* Al2 O5 V1 (space group C2/c): r2SCAN+U volume 11.1 Å^3/atom
* Hf2 Ni2 Si3 (space group Cmcm): DFT (r2SCAN) volume 14.3 Å^3/atom
* cubic quadruple perovskite SrMn7O12: r2SCAN+U volume 10.2 Å^3/atom
* Ag1 Ca1 F5 (space group P-1): hybrid DFT (HSE06) volume 16.8 Å^3/atom